Simulation summary

Task: estimate the PET-MAD-S 1.6 (machine-learned potential) result for MgHg4Se2Te3 [I-4m2].
Answer: lowest optical phonon at the zone centre (negative if imaginary) 17.87 cm⁻¹

Q: What does PET-MAD-S 1.6 (machine-learned potential) give for HgK₂F₂Cl₂ [I4/mmm]?
A: The lowest optical phonon at the zone centre (negative if imaginary) is -51.89 cm⁻¹.

Q: What does SevenNet-l3i5 (machine-learned potential) give for InVSi2S2 [P4mm] (remark: doubtful: it relaxed to a cell whose proportions differ from the given one's by over 8%)?
A: The lowest optical phonon at the zone centre (negative if imaginary) is -77.28 cm⁻¹.

Task: estimate the PET-OMat-S (machine-learned potential) result for wurtzite InSb.
Answer: lowest optical phonon at the zone centre (negative if imaginary) 31.14 cm⁻¹

Task: estimate the SevenNet-l3i5 (machine-learned potential) result for LuYO₃ [P3m1].
Answer: lowest optical phonon at the zone centre (negative if imaginary) 112.3 cm⁻¹

Task: estimate the DFT-PBE result for a sheet of GeSSe.
Answer: lowest optical phonon at the zone centre (negative if imaginary) 126.7 cm⁻¹

Task: estimate the DFT-PBEsol result for AlN (-1.5% biaxial strain parallel to (0001)).
Answer: lowest optical phonon at the zone centre (negative if imaginary) 226.8 cm⁻¹

Task: estimate the PET-MAD-S 1.6 (machine-learned potential) result for W2Mo [P-3m1] (+1.5% biaxial strain in the (0001) plane).
Answer: lowest optical phonon at the zone centre (negative if imaginary) 154.0 cm⁻¹

Q: What does SevenNet-0 (machine-learned potential) give for MnSiO₃ [R3̄]?
A: The lowest optical phonon at the zone centre (negative if imaginary) is 140.4 cm⁻¹.

Q: What does PET-MAD-S 1.6 (machine-learned potential) give for TaC [P6̄m2] (keeping the WC lattice)?
A: The lowest optical phonon at the zone centre (negative if imaginary) is 476.7 cm⁻¹.

Task: estimate the PET-OMat-S (machine-learned potential) result for Bi₂Th [P4/nmm].
Answer: lowest optical phonon at the zone centre (negative if imaginary) 38.09 cm⁻¹

Q: What does PBE+D3(BJ) give for 2H ε-GaSe?
A: The lowest optical phonon at the zone centre (negative if imaginary) is 18.58 cm⁻¹.